Calculated properties

HISS gives H interstitial near the o-Hf0.5Zr0.5O2(100)/a-Al2O3 interface (interface 2, 0.2 Å deep in orthorhombic Hf0.5Zr0.5O2, binds 1 O when in charge state +1 and 1 Al when in charge state -1) (remark: one site in one model; a metastable level in HSE06; the H stays a proton, with its electrons on the stack's own atoms; its depth differs with its charge; the same calculation in HSE06 missed its lab check) a position of the 0/-1 level above the valence-band top of orthorhombic Hf0.5Zr0.5O2 of 3.17 eV.
DFT (r2SCAN) predicts that (V_O + H) near the interface of amorphous SiO2 with overlying orthorhombic Hf0.5Zr0.5O2(100) (depth into orthorhombic Hf0.5Zr0.5O2 from interface 2: 1.8 Å) (remark: one site in one model; the passivant doesn't stay bonded at the defect; its depth differs with its charge; the same calculation in HSE06 missed its lab check) has a position of the +3/+1 level above the valence-band top of orthorhombic Hf0.5Zr0.5O2 of 2.27 eV.